Relaxed structures from a DFT study of these cases:
- N on O's site with added H near the interface of amorphous Al2O3 on amorphous InGaZnO4
- N on O's site near the interface of amorphous Al2O3 on amorphous InGaZnO4

They can include metastable forms and reference structures, such as a clean host or a free molecule. Learned potentials proposed many of the starting structures, and made any amorphous part.

A periodic cell (Al52Ga20HIn20NO157Zn20, charge +4, net moment 2 μB), relaxed in r2SCAN:
271
Lattice="11 0 0 0 11 0 0 0 25.6374" pbc="T T T"
Ga 8.305 3.67 0.248
O 7.556 9.468 0.298
O 0.282 9.905 0.275
In 2.541 3.888 0.46
Zn 6.898 0.24 0.702
Zn 3.528 0.54 0.652
O 5.709 7.175 0.692
O 8.983 5.283 0.948
Ga 5.774 5.281 0.963
In 10.949 6.134 1.065
In 3.568 7.508 1.095
O 1.403 7.702 1.143
In 9.414 9.084 1.079
O 5.911 3.185 1.19
O 3.9 5.284 1.416
O 9.032 2.615 1.602
O 3.376 9.828 1.6
O 3.147 2.205 1.655
Zn 10.945 2.865 1.65
O 0.397 0.95 1.755
Zn 1.491 9.625 1.854
O 0.872 4.481 2.16
O 5.943 0.308 2.499
O 9.682 7.484 2.509
Ga 5.889 2.156 2.659
O 8.837 10.46 2.677
O 6.402 5.456 2.82
Zn 8.492 5.732 2.763
Ga 10.424 0.256 3.146
O 4.274 7.698 3.095
Zn 4.449 4.746 3.26
Ga 2.919 2.003 3.44
In 4.372 9.901 3.442
Zn 8.885 2.813 3.494
O 0.501 9.707 3.57
O 1.142 6.76 3.809
O 4.657 2.846 3.93
Ga 1.209 4.894 3.94
Ga 10.772 7.958 3.947
O 7.149 2.193 4.038
In 6.125 7.226 4.014
O 9.364 4.575 4.097
O 3.048 0.372 4.208
O 1.669 2.978 4.311
O 10.049 1.474 4.44
In 7.492 10.926 4.363
O 3.099 5.197 4.54
Zn 2.946 7.16 4.524
O 6.046 9.304 4.618
O 7.926 6.935 5.012
Zn 1.742 10.176 5.07
O 3.17 8.894 5.288
Ga 5.852 2.456 5.547
Zn 0.054 2.685 5.555
O 0.635 4.708 5.817
In 8.416 5.051 5.826
O 5.09 6.759 5.827
O 10.593 7.987 5.757
O 8.854 10.191 5.812
O 6.439 0.786 6.037
In 2.656 3.9 6.162
O 6.731 3.934 6.459
In 4.864 8.703 6.528
O 4.201 2.46 6.576
Zn 0.204 6.366 6.645
In 8.663 8.247 6.585
O 0.998 10.532 6.83
O 1.438 2.35 7.028
Zn 5.446 5.364 7.015
O 9.668 2.468 7.123
In 9.962 0.273 7.184
Zn 2.75 0.856 7.222
O 9.265 6.135 7.403
O 6.839 8.853 7.62
O 4.188 10.494 7.56
O 1.617 7.229 7.66
In 6.338 0.001 7.944
O 3.748 4.742 7.851
Ga 0.993 8.936 7.851
Ga 4.336 2.916 8.419
O 10.184 8.939 8.418
In 8.041 2.624 8.493
O 8.333 0.375 8.588
O 6.025 2.05 8.661
In 0.277 2.947 8.673
Zn 3.05 6.483 8.682
O 4.428 7.967 8.723
N 6.246 5.716 8.923
O 3.094 1.644 9.155
O 10.885 0.941 9.295
O 7.078 4.891 9.325
Zn 9.317 5.654 9.284
O 2.01 9.607 9.301
Ga 3.837 9.688 9.269
O 9.515 3.757 9.574
In 6.384 8.164 9.604
O 1.612 4.008 9.886
O 5.546 10.214 9.928
Zn 1.591 0.311 9.978
Ga 9.936 8.143 10.07
O 8.208 7.318 10.157
O 4.547 3.443 10.268
O 10.771 6.545 10.357
In 9.296 0.335 10.551
Zn 5.916 1.886 10.633
O 7.866 1.885 10.698
O 3.221 6.453 10.701
Ga 2.741 2.778 10.781
Ga 4.287 5.002 11.149
O 9.819 9.492 11.318
O 1.931 1.339 11.534
In 1.086 5.351 11.505
In 9.143 3.122 11.723
O 3.36 9.477 11.718
Zn 7.773 6.484 11.921
Ga 4.06 7.698 11.893
O 5.822 8.362 11.935
O 5.663 5.798 12.033
Zn 5.128 10.376 12.119
O 5.144 1.29 12.232
O 3 4.149 12.231
O 10.956 3.739 12.267
O 10.008 1.112 12.539
O 8.122 4.73 12.454
H 5.843 5.082 12.718
Ga 0.843 1.279 12.983
Ga 9.811 8.984 13.123
O 8.271 7.888 13.193
O 0.545 8.295 13.303
Ga 2.265 9.223 13.277
O 3.198 7.434 13.441
O 0.813 5.614 13.597
Ga 5.928 2.049 13.676
O 7.766 2.3 13.794
O 5.756 3.899 13.79
Ga 6.607 8.466 13.761
O 1.443 10.798 13.885
Zn 3.793 4.238 13.979
O 6.233 10.249 13.979
Al 0.093 4.069 14.082
Al 7.748 4.152 14.083
O 1.026 2.558 14.239
Al 0.669 7.035 14.566
O 9.508 10.005 14.594
In 9.216 1.084 14.782
O 9.439 3.952 14.802
O 7.384 5.643 15.008
O 3.111 9.314 15.028
O 5.678 7.654 15.201
O 5.294 1.503 15.349
O 4.048 5.751 15.327
Al 3.607 7.579 15.292
O 10.179 7.274 15.471
Al 1.943 10.485 15.648
Al 6.13 10.944 15.623
O 3.101 3.477 15.698
O 1.933 6.875 15.736
Al 5.757 5.79 15.826
Al 1.322 2.529 16.036
O 0.688 4.307 15.985
Al 8.636 6.52 15.985
Al 2.369 5.152 16.114
Al 9.83 9.004 16.076
O 7.763 0.341 16.191
O 2.249 1.068 16.265
O 10.482 1.938 16.305
O 8.176 8.263 16.319
O 0.473 9.687 16.344
Al 4.587 2.777 16.437
Al 9.74 3.601 16.646
O 5.724 4.139 16.679
O 5.505 9.774 16.762
Al 6.515 8.264 16.942
O 8.89 5.187 17.142
O 8.029 2.843 17.178
O 3.922 7.703 17.267
O 6.592 6.429 17.359
Al 7.242 4.376 17.587
O 2.713 10.207 17.637
Al 7.852 1.185 17.758
Al 4.171 9.344 17.841
O 4.245 2 17.938
O 2.493 5.241 17.856
O 1.486 2.622 18.004
Al 2.595 1.086 18.137
Al 0.971 9.607 18.065
Al 2.725 6.914 18.352
O 10.271 3.527 18.454
O 10.158 9.118 18.497
O 6.439 0.574 18.625
O 1.357 7.979 18.564
O 9.308 0.84 18.702
Al 10.86 1.829 18.712
Al 1.137 4.333 18.67
O 6.745 8.542 18.703
O 0.861 0.243 18.805
O 0.089 5.763 18.862
Al 7.186 6.821 19.148
Al 9.425 5.071 19.215
O 7.447 4.762 19.299
O 8.924 6.858 19.32
Al 10.677 7.458 19.271
Al 5.084 1.545 19.479
O 4.534 9.367 19.619
Al 9.458 10.323 19.625
Al 6.362 10 19.793
O 3.308 0.908 19.876
O 3.453 6.753 19.947
O 1.884 4.25 20.341
O 0.445 1.94 20.448
O 5.964 2.827 20.448
O 5.942 6.412 20.351
O 7.978 10.224 20.496
Al 0.977 0.207 20.709
Al 4.834 7.785 20.742
Al 6.141 4.643 20.781
O 2.066 9.765 20.838
O 5.544 0.376 20.874
O 9.766 4.714 20.929
Al 3.748 10.492 20.947
O 0.096 7.487 20.997
O 10.44 10.378 21.048
Al 2.949 5.49 21.071
O 6.193 8.809 21.443
Al 1.311 3.008 21.488
O 4.377 4.596 21.657
Al 6.582 1.674 21.804
Al 0.046 5.792 21.818
Al 1.661 8.178 21.768
O 3.613 8.24 22.017
Al 7.596 9.628 22.12
O 8.254 2.331 22.216
O 1.814 6.29 22.157
O 7.193 4.856 22.28
Al 8.871 4.169 22.371
O 0.994 0.485 22.515
O 2.695 2.467 22.517
O 0.429 3.98 22.627
Al 10.608 10.239 22.849
O 3.865 10.932 22.766
Al 4.146 3.382 22.93
O 7.001 0.112 23.011
O 9.06 9.075 22.972
O 5.597 2.382 23.136
O 9.784 5.931 23.101
Al 2.462 0.853 23.302
O 0.779 8.875 23.275
Al 4.149 7.912 23.643
Al 6.594 5.765 23.678
O 5.033 6.441 23.665
Al 5.356 10.829 23.739
Al 8.677 1.66 23.824
Al 9.28 7.463 23.755
O 10.001 0.509 24.183
O 9.316 3.495 24.174
O 7.585 7.164 24.21
Al 0.09 3.921 24.316
O 5.37 9.125 24.262
O 4.074 3.479 24.711
O 2.841 8.046 24.791
O 2.129 0.536 24.965
Al 5.718 2.614 25.022
Al 1.053 8.411 25.008
O 6.691 4.575 25.052
O 7.501 1.924 25.157
O 1.038 5.13 25.177
O 10.277 7.677 25.221
Al 6.56 8.217 25.211
O 5.204 0.787 25.258
O 0.584 2.58 25.37
Al 0.424 0.734 25.509

A periodic cell (Al52Ga20HIn20NO157Zn20, charge +3, net moment 1 μB), relaxed in r2SCAN:
271
Lattice="11 0 0 0 11 0 0 0 25.6374" pbc="T T T"
Ga 8.284 3.659 0.238
O 0.275 9.864 0.245
O 7.533 9.451 0.29
In 2.507 3.838 0.465
Zn 6.865 0.219 0.709
Zn 3.519 0.513 0.658
O 5.701 7.144 0.729
Ga 5.746 5.227 0.989
O 8.945 5.266 0.966
In 10.921 6.098 1.062
In 3.549 7.47 1.075
In 9.396 9.076 1.053
O 5.856 3.144 1.192
O 1.385 7.663 1.156
O 3.862 5.237 1.44
O 8.95 2.59 1.607
Zn 10.866 2.781 1.592
O 3.352 9.789 1.584
O 0.334 0.882 1.715
O 3.063 2.166 1.657
Zn 1.467 9.608 1.839
O 0.717 4.399 2.159
O 5.868 0.268 2.473
O 9.64 7.477 2.467
Ga 5.849 2.11 2.661
O 8.798 10.412 2.692
O 6.395 5.4 2.812
Zn 8.451 5.76 2.776
Ga 10.392 0.2 3.143
O 4.19 7.629 3.084
Zn 4.333 4.691 3.277
In 4.308 9.872 3.444
Ga 2.847 2.005 3.452
Zn 8.836 2.775 3.498
O 0.476 9.644 3.556
O 0.946 6.557 3.793
O 4.604 2.797 3.909
In 6.099 7.199 3.929
Ga 10.69 7.92 3.932
O 7.121 2.097 4.035
Ga 0.537 4.724 3.995
O 9.501 4.551 4.08
O 2.942 0.343 4.168
O 1.656 3.08 4.321
Zn 2.681 7.143 4.319
O 10.088 1.503 4.357
In 7.45 10.858 4.409
O 5.993 9.229 4.563
O 3.404 5.353 4.814
O 7.938 6.838 4.863
Zn 1.688 10.146 5.107
O 3.11 8.812 5.211
H 4.327 6.089 5.431
Ga 5.805 2.35 5.565
Zn 0.042 2.473 5.688
O 10.534 7.933 5.725
In 8.406 5.006 5.831
O 5.17 6.641 5.83
O 8.852 10.168 5.826
O 0.521 4.639 5.927
O 6.335 0.658 6.054
In 2.588 3.902 6.143
O 6.74 3.836 6.31
In 8.607 8.195 6.546
In 4.74 8.639 6.544
O 4.165 2.427 6.56
Zn 0.127 6.341 6.722
O 0.962 10.483 6.849
O 1.446 2.286 7.046
Zn 5.479 5.177 7.113
O 9.634 2.341 7.173
Zn 2.748 0.792 7.306
In 9.896 0.139 7.367
O 9.207 6.137 7.384
O 6.753 8.747 7.486
O 1.576 7.203 7.622
O 4.119 10.398 7.644
O 3.681 4.682 7.827
Ga 0.965 8.899 7.893
In 6.282 10.902 8.035
Ga 4.313 2.88 8.416
O 10.137 8.942 8.403
In 8.005 2.68 8.551
O 4.293 7.806 8.578
O 8.256 0.315 8.703
O 5.985 1.981 8.679
In 0.302 2.881 8.724
N 6.46 5.679 8.657
Zn 2.9 6.349 8.739
O 3.079 1.652 9.183
O 7.324 4.809 9.177
O 10.871 0.875 9.345
O 1.949 9.572 9.328
Zn 9.229 5.647 9.354
In 6.331 7.742 9.391
Ga 3.786 9.457 9.385
O 9.608 3.731 9.592
O 1.62 3.997 9.893
O 5.583 9.867 9.886
Zn 1.616 0.291 10.017
Ga 9.895 8.165 10.097
O 4.575 3.504 10.245
O 8.211 7.364 10.229
O 10.769 6.57 10.293
In 9.255 0.365 10.645
O 7.869 1.971 10.735
Zn 5.937 2.094 10.704
O 2.99 6.398 10.72
Ga 2.764 2.825 10.809
Ga 4.296 5.087 11.123
O 5.568 6.357 11.363
O 9.852 9.513 11.358
O 1.951 1.37 11.538
In 1.129 5.448 11.485
O 3.437 9.37 11.556
In 9.153 3.243 11.72
Zn 5.266 10.376 11.919
Zn 7.603 6.595 11.99
Ga 4.31 7.671 11.97
O 5.239 1.227 12.233
O 3.102 4.147 12.246
O 10.965 3.844 12.27
O 8.025 4.8 12.431
O 5.884 8.624 12.365
O 10.024 1.164 12.548
Ga 0.852 1.298 12.975
Ga 9.857 8.973 13.155
Ga 2.354 9.201 13.193
O 8.339 7.876 13.329
O 0.611 8.31 13.297
O 3.277 7.466 13.435
O 0.909 5.638 13.628
Ga 6.008 1.923 13.738
O 7.831 2.317 13.842
O 5.792 3.788 13.802
O 1.523 10.798 13.802
Zn 3.924 4.241 13.969
Ga 6.761 8.674 13.982
Al 0.102 4.125 14.076
Al 7.661 4.183 14.05
O 0.993 2.577 14.24
O 6.562 10.47 14.217
Al 0.737 7.071 14.573
O 9.586 10.02 14.63
In 9.229 1.077 14.81
O 9.438 4.086 14.802
O 7.36 5.657 15.048
O 3.169 9.352 15.003
O 4.093 5.789 15.315
Al 3.666 7.627 15.288
O 5.721 7.728 15.313
O 5.377 1.54 15.469
O 10.255 7.311 15.495
Al 1.973 10.515 15.563
O 3.126 3.503 15.691
Al 6.266 0.042 15.835
O 1.992 6.923 15.755
Al 5.769 5.859 15.883
Al 8.703 6.526 15.9
Al 1.333 2.56 16.026
O 0.714 4.34 16
Al 2.41 5.181 16.084
Al 9.875 9.029 16.131
O 2.242 1.08 16.249
O 10.488 1.994 16.326
O 8.21 8.256 16.322
O 0.543 9.711 16.326
O 7.918 0.373 16.369
Al 4.617 2.839 16.455
Al 9.757 3.668 16.631
O 5.721 4.206 16.736
O 5.571 9.817 16.865
Al 6.56 8.279 16.991
O 8.051 2.936 17.223
O 8.925 5.265 17.162
O 3.944 7.74 17.291
O 6.595 6.45 17.441
Al 7.258 4.479 17.598
O 2.764 10.258 17.676
O 2.52 5.27 17.839
Al 7.919 1.303 17.856
Al 4.199 9.371 17.862
O 4.249 2.049 17.951
O 1.516 2.643 18.006
Al 1.028 9.655 18.037
Al 2.621 1.115 18.121
Al 2.732 6.944 18.335
O 10.164 9.162 18.436
O 10.317 3.58 18.454
Al 1.16 4.368 18.64
O 1.377 8.03 18.574
O 6.473 0.654 18.655
Al 10.901 1.876 18.713
O 0.877 0.266 18.809
O 9.347 0.926 18.804
O 6.799 8.573 18.753
O 0.128 5.81 18.872
Al 9.46 5.114 19.206
Al 7.222 6.85 19.191
O 7.476 4.809 19.33
Al 10.703 7.502 19.264
O 8.96 6.9 19.364
Al 5.09 1.596 19.481
O 4.566 9.398 19.643
Al 9.481 10.351 19.613
Al 6.388 10.044 19.798
O 3.327 0.947 19.885
O 3.468 6.78 19.938
O 1.902 4.271 20.328
O 5.965 6.449 20.394
O 0.473 1.952 20.458
O 5.969 2.869 20.459
O 8.005 10.254 20.507
Al 0.994 0.218 20.706
Al 4.848 7.817 20.745
Al 6.162 4.676 20.788
O 5.563 0.414 20.886
O 9.785 4.726 20.922
O 2.101 9.787 20.852
Al 3.77 10.537 20.938
O 0.119 7.514 20.994
O 10.471 10.354 21.035
Al 2.962 5.514 21.057
Al 1.333 3.034 21.476
O 6.196 8.848 21.479
O 4.382 4.623 21.672
Al 6.579 1.71 21.8
Al 0.054 5.809 21.8
Al 1.682 8.187 21.762
O 3.62 8.216 22.03
Al 7.616 9.648 22.123
O 8.256 2.335 22.209
O 1.819 6.292 22.152
O 7.206 4.859 22.296
Al 8.889 4.174 22.364
O 0.994 0.477 22.523
O 2.7 2.468 22.516
O 0.432 3.979 22.622
Al 10.621 10.222 22.834
O 3.878 10.936 22.763
Al 4.142 3.398 22.933
O 7.024 0.124 23.037
O 9.068 9.063 22.969
O 5.596 2.401 23.138
O 9.788 5.93 23.087
Al 2.467 0.85 23.298
O 0.789 8.864 23.272
Al 6.595 5.745 23.699
O 5.038 6.43 23.723
Al 9.271 7.45 23.748
Al 4.143 7.891 23.651
Al 5.363 10.807 23.736
Al 8.64 1.621 23.81
O 9.983 0.483 24.169
O 9.307 3.49 24.175
O 7.584 7.145 24.228
Al 0.084 3.893 24.305
O 5.351 9.109 24.282
O 4.053 3.468 24.716
O 2.822 8.003 24.788
O 2.129 0.509 24.957
Al 5.699 2.596 25.023
Al 1.038 8.373 25
O 6.669 4.55 25.068
O 5.185 0.772 25.247
O 7.481 1.911 25.15
O 1.029 5.093 25.187
O 10.271 7.644 25.211
Al 6.537 8.184 25.223
O 0.57 2.537 25.34
Al 0.414 0.691 25.474

A periodic cell (Al52Ga20HIn20NO157Zn20, charge +4), relaxed in r2SCAN:
271
Lattice="11 0 0 0 11 0 0 0 25.6374" pbc="T T T"
Ga 8.287 3.656 0.233
O 0.273 9.859 0.248
O 7.532 9.454 0.298
In 2.511 3.844 0.458
Zn 6.868 0.225 0.708
Zn 3.509 0.524 0.655
O 5.705 7.156 0.736
Ga 5.754 5.246 0.976
O 8.937 5.261 0.982
In 9.396 9.069 1.049
In 10.916 6.093 1.052
In 3.555 7.48 1.074
O 5.859 3.153 1.2
O 1.388 7.658 1.166
O 3.865 5.246 1.435
O 8.96 2.58 1.599
Zn 10.88 2.782 1.58
O 3.364 9.807 1.606
O 0.349 0.88 1.712
O 3.066 2.177 1.666
Zn 1.476 9.608 1.83
O 0.718 4.404 2.169
O 5.918 0.284 2.516
O 9.656 7.473 2.474
Ga 5.88 2.13 2.674
O 8.814 10.403 2.701
O 6.383 5.408 2.823
Zn 8.447 5.776 2.782
Ga 10.409 0.192 3.132
O 4.19 7.636 3.092
Zn 4.381 4.682 3.242
Ga 2.868 2.019 3.46
Zn 8.868 2.769 3.484
In 4.326 9.885 3.462
O 0.496 9.641 3.566
O 0.963 6.554 3.845
O 4.624 2.817 3.921
Ga 10.702 7.923 3.934
Ga 0.539 4.722 4.003
In 6.086 7.196 3.972
O 7.14 2.158 4.062
O 9.526 4.545 4.082
O 2.966 0.366 4.197
O 1.69 3.111 4.343
Zn 2.686 7.191 4.303
O 10.113 1.495 4.352
In 7.453 10.865 4.391
O 6.006 9.233 4.585
O 3.433 5.35 4.82
O 7.956 6.813 4.857
Zn 1.704 10.159 5.103
O 3.121 8.826 5.236
H 4.171 5.904 5.338
Ga 5.833 2.376 5.577
Zn 0.086 2.434 5.674
O 10.52 7.933 5.732
In 8.445 4.988 5.82
O 8.842 10.164 5.826
O 5.195 6.663 5.856
O 0.531 4.643 5.959
O 6.366 0.684 6.058
In 2.586 3.898 6.185
O 6.795 3.831 6.424
In 8.582 8.19 6.517
O 4.189 2.455 6.567
In 4.735 8.598 6.585
Zn 0.141 6.362 6.708
O 0.987 10.482 6.858
O 1.461 2.278 7.062
Zn 5.49 5.227 7.084
O 9.667 2.312 7.16
Zn 2.754 0.772 7.322
In 9.917 0.1 7.362
O 9.171 6.135 7.408
O 6.772 8.736 7.534
O 1.601 7.207 7.624
O 4.133 10.385 7.667
O 3.729 4.71 7.846
Ga 1 8.904 7.908
In 6.28 10.893 8.01
Ga 4.327 2.88 8.421
O 10.174 8.961 8.421
In 8.022 2.569 8.499
O 8.264 0.298 8.69
O 5.997 1.978 8.68
In 0.266 2.898 8.71
N 6.487 5.723 8.696
O 4.335 7.822 8.67
Zn 2.913 6.38 8.77
O 3.099 1.65 9.187
O 7.151 4.877 9.269
Zn 9.382 5.697 9.347
O 1.966 9.585 9.348
O 10.855 0.9 9.352
O 9.507 3.784 9.521
In 6.368 7.886 9.505
Ga 3.807 9.492 9.451
O 1.592 3.995 9.88
O 5.62 9.938 9.918
Zn 1.596 0.302 10.014
Ga 9.931 8.194 10.113
O 4.587 3.503 10.246
O 8.263 7.322 10.204
O 10.848 6.62 10.291
In 9.255 0.361 10.656
Zn 5.926 2.032 10.691
O 7.872 1.966 10.705
O 2.992 6.387 10.744
Ga 2.751 2.821 10.791
Ga 4.291 5.066 11.154
O 5.579 6.339 11.289
O 9.84 9.519 11.383
O 1.932 1.377 11.529
In 1.149 5.452 11.513
O 3.483 9.369 11.563
In 9.13 3.23 11.728
Zn 7.631 6.598 11.996
Ga 4.323 7.651 11.955
Zn 5.315 10.36 12.05
O 5.222 1.231 12.238
O 3.08 4.13 12.244
O 10.932 3.875 12.25
O 5.945 8.56 12.313
O 8.001 4.795 12.406
O 10.017 1.175 12.548
Ga 0.852 1.291 12.98
Ga 9.87 8.981 13.189
Ga 2.362 9.188 13.196
O 8.364 7.865 13.33
O 0.616 8.302 13.302
O 3.298 7.456 13.425
O 0.903 5.64 13.639
Ga 5.974 1.981 13.722
O 7.807 2.329 13.808
O 5.769 3.833 13.774
O 1.527 10.789 13.79
Zn 3.89 4.247 13.981
Al 7.655 4.198 14.04
Ga 6.774 8.624 13.986
Al 0.087 4.128 14.072
O 0.992 2.589 14.22
O 6.483 10.42 14.166
Al 0.719 7.072 14.593
O 9.571 10.028 14.652
In 9.21 1.092 14.804
O 9.422 4.076 14.784
O 7.354 5.671 15.029
O 3.172 9.347 14.988
O 4.081 5.784 15.32
Al 3.665 7.622 15.293
O 5.706 7.716 15.302
O 5.346 1.542 15.434
O 10.242 7.318 15.515
Al 1.978 10.512 15.56
O 3.11 3.504 15.69
Al 6.222 0.03 15.786
O 1.988 6.926 15.754
Al 5.762 5.848 15.876
Al 8.686 6.534 15.911
Al 1.321 2.559 16.016
O 0.697 4.34 15.991
Al 2.394 5.182 16.089
O 2.236 1.083 16.234
Al 9.866 9.037 16.176
O 7.867 0.384 16.323
O 10.478 1.994 16.3
O 8.182 8.266 16.302
O 0.552 9.705 16.309
Al 4.602 2.834 16.45
Al 9.746 3.664 16.626
O 5.721 4.194 16.716
O 5.555 9.815 16.846
Al 6.541 8.277 16.987
O 8.042 2.925 17.211
O 8.911 5.256 17.15
O 3.939 7.74 17.29
O 6.587 6.444 17.429
Al 7.25 4.465 17.596
O 2.762 10.259 17.657
Al 7.896 1.287 17.832
O 2.509 5.268 17.84
O 4.244 2.042 17.943
Al 4.195 9.371 17.863
O 1.502 2.638 17.996
Al 1.031 9.652 18.02
Al 2.613 1.114 18.114
Al 2.726 6.942 18.338
O 10.303 3.571 18.448
O 10.141 9.157 18.38
Al 1.151 4.361 18.642
O 1.366 8.029 18.567
O 6.462 0.643 18.651
Al 10.888 1.868 18.711
O 6.785 8.569 18.745
O 0.87 0.257 18.797
O 9.337 0.907 18.766
O 0.117 5.801 18.859
Al 9.449 5.107 19.203
Al 7.212 6.845 19.184
O 7.468 4.806 19.323
O 8.952 6.899 19.346
Al 10.696 7.492 19.25
Al 5.083 1.591 19.478
O 4.559 9.397 19.641
Al 9.473 10.34 19.591
Al 6.382 10.041 19.797
O 3.321 0.942 19.877
O 3.458 6.777 19.939
O 1.895 4.264 20.326
O 0.464 1.943 20.45
O 5.958 6.446 20.389
O 5.959 2.869 20.454
O 8.002 10.248 20.498
Al 0.99 0.208 20.695
Al 4.841 7.815 20.745
Al 6.154 4.675 20.788
O 2.1 9.781 20.847
O 5.559 0.413 20.886
O 9.776 4.726 20.917
Al 3.766 10.535 20.938
O 0.114 7.509 20.98
O 10.469 10.337 21.011
Al 2.954 5.508 21.058
Al 1.323 3.026 21.472
O 6.191 8.849 21.474
O 4.376 4.622 21.677
Al 6.574 1.713 21.794
Al 0.046 5.807 21.795
Al 1.678 8.181 21.756
O 3.615 8.211 22.03
Al 7.613 9.646 22.117
O 8.25 2.336 22.207
O 1.809 6.288 22.151
O 7.2 4.858 22.294
Al 8.885 4.171 22.364
O 0.985 0.468 22.513
O 2.691 2.463 22.515
O 0.42 3.972 22.616
Al 10.615 10.213 22.819
O 3.876 10.934 22.763
Al 4.136 3.389 22.931
O 7.031 0.127 23.039
O 9.065 9.06 22.962
O 5.59 2.391 23.139
O 9.784 5.927 23.085
Al 2.458 0.842 23.292
O 0.782 8.856 23.267
Al 6.593 5.748 23.695
O 5.037 6.438 23.738
Al 9.27 7.449 23.743
Al 4.142 7.9 23.652
Al 5.363 10.818 23.737
Al 8.624 1.603 23.803
O 9.978 0.476 24.164
O 9.302 3.488 24.177
O 7.585 7.146 24.23
Al 0.079 3.885 24.299
O 5.353 9.117 24.281
O 4.053 3.465 24.716
O 2.822 8.017 24.794
O 2.125 0.501 24.953
Al 5.697 2.599 25.025
Al 1.036 8.373 24.996
O 6.668 4.552 25.066
O 7.478 1.911 25.154
O 1.023 5.086 25.186
O 10.27 7.64 25.211
Al 6.537 8.19 25.219
O 5.186 0.773 25.259
O 0.571 2.532 25.336
Al 0.408 0.685 25.464
